{"compound": "Zn₂NiCu", "space_group": "P4/mmm, #123", "method": "LDA", "density of states N(E) averaged over approximately EF ± 0.4 eV [states/eV per atom]": 0.400}
{"compound": "AlIn3Se4", "space_group": "P1", "system": "sheet, 4 layers", "method": "r²SCAN+D3(BJ)", "calculated minimum direct energy gap [eV]": 1.923}
{"compound": "LaLuO₃ (lanthanum lutetium oxide)", "space_group": "P3m1, #156", "system": "(11-20) slab, t_film = 7.5 Å", "expt.": "bulk LaLuO3 (perovskite, Pnma): optical gap = 5.6 eV", "method": "PBE+D3", "calculated minimum direct energy gap [eV]": 3.021}
{"compound": "WO2", "system": "(100) film, about 10 Å thick", "method": "PBE", "workfunction [eV]": 5.91}
{"compound": "PtSn₃Se₈", "space_group": "P2/m, #10", "system": "neutral lithium in an interstitial position (Liᵢ), 24-atom supercell, elemental reference states", "method": "optB88-vdW", "energy of formation [eV]": -1.50}
{"compound": "Pb₃SeTe₂(10-10) surface", "space_group": "P-3m1, #164", "system": "t_film = 3.9 Å", "method": "PET-OMat-S (machine-learned potential)", "specific surface energy [J m-2]": 0.39}
{"compound": "Al2InGaTe4", "space_group": "I222", "method": "AM05", "remark": "doubtful: the cell and its end members may not have kept one structure", "enthalpy of mixing ΔH_mix from the I-42m end members In₃GaTe₄ and Al₃GaTe₄ [meV per atom]": -44.14}
{"compound": "In2GaAlO6", "space_group": "R3", "system": "neutral In-on-Al antisite, 40-atom cell", "method": "HSE06@PBE", "calculated largest energy gap near the Fermi level [eV]": 3.341, "calculated ε(lowest unoccupied) − ε(highest occupied) [eV]": 3.341}
{"compound": "ordered Sn₀.₅Ge₀.₅S₀.₅Se₀.₅(11-20) surface", "space_group": "R3m, #160", "system": "t_film = 4.0 Å", "method": "PBEsol", "calculated minimum direct energy gap [eV]": 1.454}
{"compound": "LiPd7", "space_group": "Fm-3m", "system": "Cu substituting for Li, 1 in 4", "method": "r²SCAN", "unit-cell parameter a [Å]": 7.764, "average of the 12 shortest interatomic distances from the doping site [Å]": 2.736, "lattice volume change on a per-atom basis [%]": 0.005}
{"compound": "NbSSe", "space_group": "P-3m1, #164", "system": "chlorine on the selenium site (Cl(Se)), substitution level 1/8", "method": "optB86b-vdW", "density of states N(E) averaged over approximately EF ± 0.4 eV [states/eV per atom]": 0.619}
{"compound": "α-AgF2", "space_group": "Pbca", "system": "sheet, 2 layers", "method": "PBE+D3(BJ)", "workfunction [eV]": 6.87}